DFT results

SiCl4 adsorbed on Si(111), with one CH3 on each top Si atom (coverage 0.87 per nm², intact) was studied in r2SCAN+rVV10, where its total Bader charge summed over the adsorbate atoms, net of nuclear charge equals 0.00 e and its adsorption-induced vacuum level shift equals 0.00 eV. YAu2 (space group I4/mmm) (r2SCAN structure) was studied in r2SCAN + spin-orbit coupling, where its G/A (ballistic) across (001) equals 0.467 ×10¹⁵ S/m², its G/A (ballistic) across (100) equals 0.432 ×10¹⁵ S/m², its G/A (ballistic) across (110) equals 0.447 ×10¹⁵ S/m², its G/A (ballistic) across (101) equals 0.450 ×10¹⁵ S/m² and its G/A (ballistic) across (111) equals 0.454 ×10¹⁵ S/m². The reaction 1/2 H2(g) → H(surface) on aluminum (100) surface, bare before adsorption, with 12.6 × 10¹⁴ H atoms/cm² adsorbed (surface area of 1.27 nm² per cell) was studied in r2SCAN+rVV10 (remark: this method missed its lab check), where its mean energy change of the reaction on going from zero to this coverage equals -0.06 eV and its average ΔE of reaction over the coverage range from 9.4 per nm² to the present coverage equals -0.08 eV. Within PBEsol + Landauer transport, the Σ7 (111) twist grain boundary in fluorite NiSi2 (remark: the same calculation in r2SCAN missed its lab check on pure metals' clean boundaries) is found to have a RA of 3.50 fΩ m², a mean reflection coefficient for electrons of 68.2 % and an areal Landauer conductance of 0.1949 ×10¹⁵ S/m². Within HSE, the point defect Ge_Si in low quartz (SiO₂) (charge -1, spin 1/2, about C1 symmetry, nucleus: O with 2 Si at 1.61 Å, 3.43 Å from the atom with the most spin) (remark: a lower, rearranged state exists) is found to have a p-orbital spin population in the atom's PAW sphere of 0.003 electrons. Within r²SCAN, Re on Ga's site in zinc-blende GaAs (space group F-43m) (net spin 1 μB at charge +1 and 0 μB at charge 0) is found to have a mass-weighted structural difference ΔQ = (Σ m_i ΔR_i²)^½ between charge states +1 and 0 of 0.96 amu^½ Å and a max. atomic displacement, +1/0 of 0.04 Å. the reaction Co(CH2CHCH2)(CO)3(g) → Co(s) + 1/2 C2H4(g) + C2H2(g) + 3 CO(g) + 1/2 H2(g) was studied in rev-vdW-DF2 (remark: this method missed its lab check, putting depositions too far uphill), where its ZPE-uncorrected reaction energy (electronic energies only) equals 4.89 eV, its reaction free energy at 200 °C with each gas at 1 bar equals 1.76 eV, its reaction free energy at 300 °C with each gas at 1 bar equals 1.19 eV and its reaction free energy at 400 °C with each gas at 1 bar equals 0.62 eV. Within LAK on r2SCAN geometries, an O atom (bonded to 2 In and 2 Ga; 2.92 Å from the defect) at an O vacancy holding one H (charge -1; as H on metal; the missing O was bonded to 2 In and 2 Ga; nearest metals Ga at 1.8 Å, Ga at 2.2 Å, In at 2.3 Å, In at 2.3 Å and Ga at 3.4 Å) in amorphous In-Ga-Zn oxide (In:Ga:Zn = 4:1:1) (remark: such values missed their lab check; a learned potential made the glass; the structure isn't a minimum in HSE06; it may ionize in a larger cell; metals trap two of the electrons, and in HSE06 such forms are almost never as stable as charge +1) is found to have a ¹⁷O quadrupolar coupling constant C_Q of 4.04 MHz. Within PBEsol ΔSCF on r2SCAN+rVV10 geometries, a P atom (in F4P; bonded to 4 F, and to O of the surface) of reacted PF5 (split into F4HOP (with OH from the slab, with no bond to the surface) and F (on Al)) on hydroxylated α-Al2O3(0001), with 15.3 bridging OH per nm² (coverage 0.73 per nm²) (remark: its lab check passed, but had no case like this; other products may be lower) is found to have a P 2p3/2 BE (vs. E_vac of the adsorbate-free surface, one-point calibration to experiment) of 140.80 eV. Interstitial F in wurtzite GaN (space group P63mc) (net spin 1 μB at charge 0 and 0 μB at charge -1) was studied in HISS (remark: one charge is never the lowest (negative U); from an extrapolated curve; such values missed their lab check), where its reorganisation energy λ for q = 0, starting at the q = -1 equilibrium geometry equals 1.64 eV and its Huang–Rhys factor on the q = 0 potential energy surface, starting from the q = -1 structure equals 72. Within ωB97M-V/C-PCM//B3LYP-D4, the hydrolytic cleavage of the Si–H bond in SiH(SiH₃)₂-H (a cluster representing silicon) in liquid water (no further explicit waters, etchant at 1 mol/L, direct path with no adduct) (remark: this method missed its lab check; the change with temperature is unreliable) is found to have a log10 of the Eyring rate constant per bond (s⁻¹) in pure water at 80 °C of -14.2 and a log10 of the Eyring rate constant per bond (s⁻¹) in pure water at 160 °C of -10.0. the saddle point for the gas-phase MoO₂I₂ + HCOOH → MoO₂(HCOO)I + HI protonolysis reaction (on the singlet potential energy surface) was studied in ωB97X-D3(BJ), where its Mo-I distance (breaking bond) equals 3.03 Å, its Mayer bond order of the scissile molybdenum–iodine bond equals 0.47, its H-O distance (breaking bond) equals 1.76 Å, its Mayer bond order of the scissile hydrogen–oxygen bond equals 0.09, its Mo-O distance (forming bond) equals 1.97 Å and its Mayer bond order of the forming Mo-O bond equals 0.60. the Mo(C₆H₆)₂/α-MoO₃(010) adsorption system, bare surface (coverage 0.77 per nm², reacted: split into MoC6H6 (on O) and C6H6 (unbound), 6 Mo-C bonds opened) was studied in r2SCAN+rVV10 (remark: not checked against measurements; electrons probably enter the slab's conduction band, so it's sensitive to the cell and method; other products may be lower), where its energy of reactive adsorption from the gas phase, negative for exothermic adsorption equals -2.54 eV. Within rev-vdW-DF2, splitting of CCH₂CH₂CCCH₂CHC* into co-products CCH₂CH₂C* and CCH₂CHC* on the (211) face of iridium is found to have a r‡(C–C), breaking bond of 1.83 Å, a transition-state imaginary-mode wavenumber with immobile slab atoms, sign dropped of 344 cm-1, a q_ads(TS), net Bader charge of -0.95 e and an E_ZPE(TS) − E_ZPE(IS) of -0.09 eV. the Σ3 (110) twist grain boundary in CsCl-type IrAl was studied in RPBE (remark: not checked against measurements), where its excess energy of the grain boundary per unit area equals 0.592 J m-2. Within harmonic transition-state theory on optB88-vdW//rev-vdW-DF2, cyclo[CH₂CH₂CH₂CH₂CH]* + * → cyclo[CH₂CH₂CH₂CHCH]* + H* over Mo(321) (remark: the same calculation in rev-vdW-DF2 missed its lab check on barriers) is found to have a log10 of the forward rate constant in s⁻¹ at 200 °C of 12.0, a log10 of the forward rate constant in s⁻¹ at 300 °C of 12.2, a log10 of the forward rate constant in s⁻¹ at 400 °C of 12.4 and a log10 of the reverse rate coefficient in s⁻¹ per surface site at 300 °C, for unit coverages of the reacting species of 7.5. Within r²SCAN, a Zn atom (bonded to 4 O; 3.45 Å from the defect) at an O vacancy holding one H (charge +1; as H on metal; the missing O was bonded to 4 Zn; nearest metals Zn at 2.0 Å, Zn at 2.0 Å, Zn at 2.0 Å, Zn at 3.0 Å and Zn at 3.4 Å) in amorphous In-Ga-Zn-O (In:Ga:Zn = 1:1:4) (remark: not checked against measurements; a learned potential made the glass; without the cell's charged background, about 0.2 eV higher per unit of positive charge; with the core hole its sign may differ) is found to have a ΔE_B(Zn 1s, initial state) with respect to the pristine-film Zn average of 0.16 eV and a defect-induced initial-state shift in the Zn 1s binding energy of the same atom of 0.06 eV. A Ga atom (bonded to 4 O; 3.35 Å from the defect) at interstitial H (charge -1; as H on metal; nearest metals Zn at 1.7 Å, Zn at 1.8 Å, Ga at 3.3 Å, In at 3.5 Å and In at 3.6 Å) in amorphous InGaZnO4 of low density (5.24 g/cm³) was studied in LAK on r2SCAN geometries (remark: such values missed their lab check; a learned potential made the glass; usually not the lowest form at this charge; includes a lasting rearrangement of the glass; the sign means little, as η is near 1), where its nuclear quadrupole coupling constant C_Q of ⁷¹Ga equals 14.6 MHz. Within LAK on r2SCAN geometries, a Ga atom (neighbours O at 1.85, 1.90, 1.99, 2.04 and 2.29 Å; H at 1.84 Å; nearest metal Ga at 2.77 Å; 1.84 Å from the defect) with the most spin in its sphere at an O vacancy holding two H (charge +1; as H2; the missing O was bonded to 3 Ga; nearest metals Ga at 2.2 Å, Ga at 2.2 Å, Ga at 2.5 Å, In at 3.5 Å and Ga at 3.7 Å) in amorphous InGaO_x (In/Ga = 1/5) (remark: a learned potential made the glass; it may ionize in a larger cell; this form is never the stable one in HSE06) is found to have a l = 0 component of the spin population in the atom's PAW augmentation sphere of 0.065 electrons, a p-orbital spin population in the atom's PAW sphere of 0.058 electrons and a net spin of d character in the atom's projector augmented-wave sphere of 0.016 electrons. V_O + Cl near the interface of a-Al₂O₃ on bixbyite In₂O₃(001) (0.0 Å from interface 1, on the bixbyite In₂O₃ side) was studied in HSE (remark: one site in one model; includes a wider rearrangement of the stack; not checked against measurements), where its detachment energy of chlorine as a free atom, with the charge state staying at +1 equals 5.03 eV, its Cl binding energy (relative to the isolated atom, positive means bound) with the electron chemical potential at the VBM of In₂O₃ (bixbyite) equals 2.38 eV, its Cl binding energy E_b (free-atom reference, positive if bound, E_F at bixbyite In₂O₃ midgap) equals 3.68 eV and its binding energy relative to an isolated Cl atom with the Fermi level at the conduction band minimum of bixbyite In₂O₃ (positive = bound) equals 4.38 eV. dissociation of adsorbed CN into C* and N* on Ru(101̄1) was studied in optB88-vdW//rev-vdW-DF2 (remark: the same calculation in rev-vdW-DF2 missed its lab check), where its energy barrier for the surface reaction from the adsorbed initial state equals 1.30 eV. Within HSE06 (relaxed in HSE06), the O-site N dopant in amorphous InGaZnO (In/Ga/Zn = 2/1/3) (where the host O had bonds of 1.89 Å to Ga and 2.09 and 2.19 Å to In, Fermi level at the bottom of the conduction band, with respect to 1/2 N₂ and 1/2 O₂) (remark: a learned potential made the glass; not checked against measurements, and a related check on crystals missed; one site in one model; may include the glass's own relaxation) is found to have a defect formation energy, q = +1 of 4.78 eV, a defect formation energy, q = 0 of 4.45 eV and a defect formation energy, q = -1 of 4.10 eV. One impact of a neutral 15 eV Ar atom on rearranged form of amorphous Si3N4 with NH2 and NH (incident along the normal, aimed at a point 0.1 Å from the highest Si atom, on a line that passes 0.60 Å from H 0.7 Å above the top and 0.66 Å from N at the top, slab at 0 K, at the moment of the greatest force on the projectile) was studied in r²SCAN (remark: not checked against measurements; one trajectory, not a mean; a learned potential made the glass), where its potential energy relative to the slab at rest and the projectile at infinity equals 5.07 eV. A Ga atom (bonded to 4 O; 3.71 Å from the defect) at an O vacancy (charge +2; the missing O was bonded to 2 In and 2 Zn; nearest metals In at 2.2 Å, Zn at 2.2 Å, Zn at 2.2 Å, In at 2.3 Å and Zn at 3.6 Å) in amorphous In-Ga-Zn-O (In:Ga:Zn = 5:1:6) was studied in r²SCAN (remark: not checked against measurements; a learned potential made the glass; includes a lasting rearrangement of the glass; without the cell's charged background, about 0.2 eV higher per unit of positive charge; with the core hole its sign may differ), where its ΔE_B(Ga 1s, initial state) with respect to the pristine-film Ga average equals -0.09 eV and its defect-induced initial-state shift in the Ga 1s binding energy of the same atom equals 0.01 eV.